First-principles data

Crystal & Symmetry & Case & Method & net spin moment [μB per atom] \\
\hline
Ba2CuSi2O7 & P-421m & - & PBEsol+SOC & 0.08 \\
MnNi2Zn & Fm-3m & (110) surface, 6.0 Å film & PBEsol & 1.13 \\